Calculated properties

r2SCAN predicts that an In atom (bonded to 6 O; 2.48 Å from the defect) at interstitial H (charge +1; as a hydroxyl; nearest metals Zn at 2.4 Å, In at 2.5 Å, Zn at 2.6 Å, Ga at 3.3 Å and Ga at 3.7 Å) in low-density amorphous InGaZnO₄ (4.75 g/cm³) (remark: such values missed their lab check, which had only other elements; a learned potential made the glass) has a ¹¹⁵In NQCC (C_Q) of 260 MHz and a ηQ of 0.19.